DFT-r2SCAN predicts that Y8H (P3m1) (without spin polarization) has a D_calc of 4.37 g/cm3, a cohesive energy per atom of 4.03 eV/atom and a N(EF) of 1.559 per eV per atom.
DFT-r2SCAN gives SnGe2Si (Pna2_1) a D_calc of 4.92 g/cm3 and a cohesive energy per atom of 3.87 eV/atom.
r2SCAN+rVV10 gives Sr4Ta6O19 (I23) a D_calc of 6.99 g/cm3 and a cohesive energy per atom of 7.12 eV/atom.
DFT-r2SCAN gives Be7Co4Ta3B (Fm-3m) a D_calc of 9.36 g/cm3, an energy relative to competing phases of 43 meV atom⁻¹, a cohesive energy per atom of 5.35 eV/atom and a N(EF) of 0.31 per eV per atom.
r2SCAN+rVV10 gives NaSmS2 (R-3m) a D_calc of 4.23 g/cm3 and an energy relative to competing phases of -96 meV atom⁻¹.
DFT-r2SCAN gives Na2CaPd2 (I4/mmm) a D_calc of 4.29 g/cm3, an energy relative to competing phases of 156 meV atom⁻¹, a cohesive energy per atom of 2.76 eV/atom and a N(EF) of 0.35 per eV per atom.
DFT-r2SCAN gives Al2RhLi (Fm-3m) a D_calc of 5.05 g/cm3, an energy relative to competing phases of -30 meV atom⁻¹, a cohesive energy per atom of 4.29 eV/atom and a N(EF) of 0.35 per eV per atom.
r2SCAN+rVV10 predicts that Nb2InC MAX phase (P63/mmc) has a D_calc of 8.28 g/cm3, a cohesive energy per atom of 6.52 eV/atom and a N(EF) of 0.422 per eV per atom. As measured, Nb2InC (P63/mmc) has a density of 8.3 g/cm³ (theoretical density from lattice parameters).
r2SCAN+U predicts that Cs2NaCrF6 (Fm-3m) has a D_calc of 4.61 g/cm3 and an energy relative to competing phases of -37 meV atom⁻¹.
DFT-r2SCAN predicts that W2TaC3 (P-62m) has a D_calc of 15.06 g/cm3, an energy relative to competing phases of 159 meV atom⁻¹, a cohesive energy per atom of 7.98 eV/atom and a N(EF) of 0.36 per eV per atom.
r2SCAN+rVV10 gives ThSb3N (P2_1/m) a D_calc of 7.83 g/cm3, an energy relative to competing phases of 30 meV atom⁻¹, a cohesive energy per atom of 4.77 eV/atom and a N(EF) of 0.14 per eV per atom.
DFT-r2SCAN gives Fe3Si (Pm-3m) a D_calc of 6.98 g/cm3, an energy relative to competing phases of 14 meV atom⁻¹, a cohesive energy per atom of 4.87 eV/atom and a N(EF) of 0.48 per eV per atom. In experiments on Fe3Si (Fm-3m), the density is 7.24 g/cm³ (X-ray).
DFT-r2SCAN gives AlCo2B2 (Cmmm) a D_calc of 6.25 g/cm3, an energy relative to competing phases of 69 meV atom⁻¹, a cohesive energy per atom of 5.35 eV/atom and a N(EF) of 0.36 per eV per atom.
DFT-r2SCAN gives Na12V4O17 (P1) a D_calc of 2.61 g/cm3, an energy relative to competing phases of 30 meV atom⁻¹ and a cohesive energy per atom of 4.66 eV/atom.
DFT-r2SCAN predicts that PdSrO3 (Pbca) has a D_calc of 5.91 g/cm3, an energy relative to competing phases of -12 meV atom⁻¹ and a cohesive energy per atom of 4.52 eV/atom.
r2SCAN0 gives MgBa26O27 (Fm-3m) a D_calc of 6.01 g/cm3 and an energy relative to competing phases of 49 meV atom⁻¹.